HSE06 on r2SCAN geometries gives F on C's site at the Si core of the 90° Shockley partial in SiC (F-43m) (Burgers vector 1/6⟨112⟩, line along ⟨110⟩, glide plane (111), core structure: glide set, with the double-period reconstruction, one defect per 12.3 Å of line) (remark: the same calculation in r2SCAN missed its lab check in Si) a dislocation binding energy for a Fermi level 0.64 eV above the valence band maximum, positive if attractive of 1.18 eV and a dislocation binding energy for a Fermi level 2.23 eV above the valence band maximum, positive if attractive of 2.35 eV.
optB88-vdW//rev-vdW-DF2 gives the reaction SiH₂I₂* → SiHI₂* + H* on Ni-terminated δ-Ni₂Si(100) (axes b < a < c) precovered with 5.7 I per nm² (1.05 nm² cell) (remark: not checked against measurements; an adsorbed state may be short-lived) a reaction energy at infinite separation of the adsorbed species of -0.28 eV.
r2SCAN+rVV10 gives the clean (2×2) adatom-reconstructed Si(111) surface, with rest atoms, after uptake of 11.7 I atoms/nm² (1.53 nm² cell) (remark: a rebuilt layer, which a real surface needn't reach; from a provisional projection) a mean ICOHP of the intact Si–Si back bonds before modification, for surface Si bonded to 1 I of the added atoms of -5.23 eV and a back-bond strength as mean ICOHP after modification, intact Si–Si bonds of surface Si bonded to 1 added I of -5.34 eV.
r2SCAN+rVV10 gives the reconstructed clean β-Si₃N₄(0001) surface after adsorption of 9.3 H/nm² (1.50 nm² cell) (remark: a rebuilt layer, which a real surface needn't reach) an average Bader charge on added H atoms coordinated to 1 N of 0.39 e and an average H–N bond length of added H bonded to 1 N of 1.012 angstrom.
DFT (r2SCAN) predicts that InAs (F-43m) (under a constant hydrostatic pressure of 8 GPa, in tension along [100], other stresses relaxed, stress and strain counted from the hydrostatic state) (remark: past the first instability in r2SCAN) has a min. phonon freq. (20% tensile strain, small-supercell q-points, excl. Γ acoustic modes, imaginary if < 0) of 0.73 THz, a min. phonon freq. (22.5% tensile strain, small-supercell q-points, excl. Γ acoustic modes, imaginary if < 0) of 0.62 THz, a min. phonon freq. (25% tensile strain, small-supercell q-points, excl. Γ acoustic modes, imaginary if < 0) of -0.06 THz and a min. phonon freq. (27.5% tensile strain, small-supercell q-points, excl. Γ acoustic modes, imaginary if < 0) of -0.39 THz.
DFT (PBEsol) gives the [011] step on the (100) surface of Pt (Fm-3m) (unreconstructed, one layer high, from the vicinal (11 -1 1) surface with terraces 15.2 Å wide) (remark: the same calculation in r2SCAN+rVV10 missed its lab check; not converged with the slab's thickness or the k-mesh) a formation energy per step-edge period of 39 meV and a step line energy of 13.9 meV/Å.
ωB97X-D3(BJ) predicts that the transition state for conversion of SiBr₂F₂ and HF into SiBrF₃ and HBr by homogeneous vapor-phase protonolysis (singlet path) has a distance between the Si and Br atoms of the bond being broken of 2.48 angstrom, a MBO of the breaking Si–Br bond of 0.77, a distance between the H and F atoms of the bond being broken of 1.06 angstrom, a MBO of the breaking H–F bond of 0.59, a length of the forming Si–F bond of 1.86 angstrom and a MBO of the forming Si–F bond of 0.61.
ωB97X-D3(BJ) predicts that AlH₂(C₂H₅) + H₂ → AlH₃ + C₂H₆ (gas-phase protonolysis) has a ΔS_rxn at 298 K and 1 bar of 0.6 J/(mol K) and a ΣZPE(products) − ΣZPE(reactants) of 15.6 kJ mol⁻¹.